crystal	symmetry	system	functional	remark	result
orthorhombic SnPtO$_4$	Cmmm, orthorhombic	(100) facet, 9.8 Å film	r²SCAN	-	mean distance to the nearest neighbour 1.994 Å; distance between the film's outermost nuclei 9.144 Å
IrCoCuAl	-	(110) surface slab, about 8 Å thick, with Ru for the outermost Al	GGA-PBEsol	-	mean distance to the nearest neighbour 2.456 Å; height between the outermost atoms 7.069 Å; distance from a replaced site to the nearest atom of the rest of the film 2.367 Å
MnP-type palladium monogermanide	Pnma, orthorhombic	(110) facet, 4.5 Å film	r²SCAN	-	mean distance to the nearest neighbour 2.443 Å; distance between the film's outermost nuclei 3.701 Å; shortest distance between two atoms 2.399 Å
SrAu2AgZn2	P-3m1	(10-10) surface, 7.7 Å film	r²SCAN	-	mean distance to the nearest neighbour 2.673 Å; distance between the film's outermost nuclei 6.273 Å; shortest distance between two atoms 2.532 Å
VMn3Te8	R-3m	sheet, 2 layers	r²SCAN+rVV10	-	mean distance to the nearest neighbour 2.700 Å; height between the outermost atoms 9.718 Å; mean spacing of the layers 6.525 Å
B19 VPt	-	(001) facet, 9.5 Å film	r²SCAN	-	mean distance to the nearest neighbour 2.645 Å; distance between the film's outermost nuclei 7.708 Å; shortest distance between two atoms 2.629 Å
NaTiS2	-	(11-20) film, about 10 Å thick, with K for the outermost Na	GGA-PBEsol	-	mean distance to the nearest neighbour 2.466 Å; height between the outermost atoms 9.989 Å; distance from a replaced site to the nearest atom of the rest of the film 3.161 Å
monoclinic Mn$_2$VS$_4$	C2/m, monoclinic	(001) facet, 10.4 Å film	r²SCAN	-	mean distance to the nearest neighbour 2.344 Å; distance between the film's outermost nuclei 10.31 Å; shortest distance between two atoms 2.256 Å
tetragonal CrPt	P4/mmm, tetragonal	(101) facet, 10.8 Å film	GGA-PBEsol	not the ground state; doubtful	mean distance to the nearest neighbour 2.598 Å; distance between the film's outermost nuclei 8.712 Å; shortest distance between two atoms 2.574 Å
trigonal Ba$_6$Pt$_2$Au	P$\bar{3}$1m, trigonal	(10$\bar{1}$0) facet, 20.5 Å film	r²SCAN	-	mean distance to the nearest neighbour 3.079 Å; distance between the film's outermost nuclei 18.60 Å; shortest distance between two atoms 2.947 Å
corundum-type V2O3	R-3c	(11-20) surface, 7.2 Å film	r²SCAN	doubtful	mean distance to the nearest neighbour 1.908 Å; distance between the film's outermost nuclei 6.600 Å; shortest distance between two atoms 1.804 Å
tetragonal Ba$_3$LaAg$_4$	P4/mmm, tetragonal	(110) facet, 8.3 Å film	r²SCAN	-	mean distance to the nearest neighbour 3.317 Å; distance between the film's outermost nuclei 5.921 Å; shortest distance between two atoms 3.086 Å
monoclinic GaAlPSb	Cm, monoclinic	(010) facet, 10.2 Å film	HSE	-	mean distance to the nearest neighbour 2.422 Å; distance between the film's outermost nuclei 9.042 Å; shortest distance between two atoms 2.299 Å
tetragonal Ti$_4$TaFe$_5$	P4/mmm, tetragonal	(110) facet, 4.2 Å film	GGA-PBEsol	-	mean distance to the nearest neighbour 2.367 Å; distance between the film's outermost nuclei 2.181 Å; shortest distance between two atoms 2.341 Å
monoclinic Ti$_3$InN	C2/m, monoclinic	(100) facet, 8.9 Å film	r²SCAN	-	mean distance to the nearest neighbour 2.206 Å; distance between the film's outermost nuclei 6.935 Å; shortest distance between two atoms 1.987 Å
Zr4CoPt	P4/mcc	(101) surface, 8.3 Å film	r²SCAN	-	mean distance to the nearest neighbour 2.605 Å; distance between the film's outermost nuclei 6.912 Å; shortest distance between two atoms 2.495 Å
trigonal CsNaCd$_2$Sb$_2$	P$\bar{3}$m1, trigonal	(11$\bar{2}$0) facet, 4.8 Å film	r²SCAN	-	mean distance to the nearest neighbour 3.100 Å; distance between the film's outermost nuclei 4.179 Å; shortest distance between two atoms 2.832 Å
tetragonal ScPd$_7$Ga$_2$	I4/mmm, tetragonal	(100) facet, 6.0 Å film	r²SCAN	-	mean distance to the nearest neighbour 2.550 Å; distance between the film's outermost nuclei 4.136 Å; shortest distance between two atoms 2.478 Å
trigonal uranium sesquinitride (U$_2$N$_3$)	P$\bar{3}$m1, trigonal	(0001) facet, 17.0 Å film	GGA-PBEsol	-	mean distance to the nearest neighbour 2.271 Å; distance between the film's outermost nuclei 15.36 Å; shortest distance between two atoms 2.213 Å
orthorhombic Pd$_2$B	Pnnm, orthorhombic	(010) facet, 12.7 Å film	r²SCAN	-	mean distance to the nearest neighbour 2.091 Å; distance between the film's outermost nuclei 11.47 Å; shortest distance between two atoms 2.055 Å
BaCa3Pd	I4mm	(100) surface, 5.7 Å film	r²SCAN	-	mean distance to the nearest neighbour 2.821 Å; distance between the film's outermost nuclei 4.141 Å; shortest distance between two atoms 2.699 Å
NbMo2	I4/mmm	(001) surface, 4.8 Å film	r²SCAN	-	mean distance to the nearest neighbour 2.679 Å; distance between the film's outermost nuclei 2.886 Å; shortest distance between two atoms 2.679 Å
SrNi2Ga2	-	(001) film, about 9 Å thick (on the ordered crystal's own axes), with Au for the outermost Ni	GGA-PBEsol	-	mean distance to the nearest neighbour 2.514 Å; height between the outermost atoms 9.144 Å; distance from a replaced site to the nearest atom of the rest of the film 2.512 Å
monoclinic Y$_2$Sc$_2$AlN$_5$	C2/m, monoclinic	(100) facet, 18.8 Å film	r²SCAN	-	mean distance to the nearest neighbour 2.154 Å; distance between the film's outermost nuclei 17.60 Å; shortest distance between two atoms 1.849 Å
Pd3AuSn6	R-3m	(11-20) surface, 4.4 Å film	r²SCAN	-	mean distance to the nearest neighbour 2.695 Å; distance between the film's outermost nuclei 2.406 Å; shortest distance between two atoms 2.653 Å
hexagonal Ta$_2$PtAl$_3$	P6$_3$/mmc, hexagonal	(10$\bar{1}$0) facet, 4.5 Å film	r²SCAN	-	mean distance to the nearest neighbour 2.565 Å; distance between the film's outermost nuclei 3.216 Å; shortest distance between two atoms 2.474 Å
tetragonal Sm$_2$Ti$_2$O$_5$S$_2$	I4/mmm, tetragonal	(101) facet, 3.7 Å film	GGA-PBEsol	-	mean distance to the nearest neighbour 2.085 Å; distance between the film's outermost nuclei 2.607 Å; shortest distance between two atoms 1.760 Å
monoclinic TaMn$_2$S$_6$	C2/m, monoclinic	2D form, 1 layer	r²SCAN+rVV10	-	mean distance to the nearest neighbour 2.346 Å; height between the outermost atoms 2.949 Å; lattice constant a 3.347 Å; lattice constant b 17.22 Å
kermesite (antimony oxysulfide)	-	2D form, 1 layer	r²SCAN+D3(BJ)	-	mean distance to the nearest neighbour 2.276 Å; height between the outermost atoms 3.332 Å; lattice constant a 8.160 Å; lattice constant b 11.03 Å
tetragonal Sc$_2$TiAs$_3$	I4/mmm, tetragonal	(110) facet, 8.0 Å film	r²SCAN	-	mean distance to the nearest neighbour 2.607 Å; distance between the film's outermost nuclei 5.686 Å; shortest distance between two atoms 2.431 Å
trigonal HfTa$_2$NbN$_4$	P3m1, trigonal	(11$\bar{2}$0) facet, 7.5 Å film	r²SCAN	-	mean distance to the nearest neighbour 2.102 Å; distance between the film's outermost nuclei 6.085 Å; shortest distance between two atoms 1.987 Å
LaPd4Sn2	P42/mnm	(001) surface, 8.5 Å film	r²SCAN	-	mean distance to the nearest neighbour 2.730 Å; distance between the film's outermost nuclei 7.184 Å; shortest distance between two atoms 2.644 Å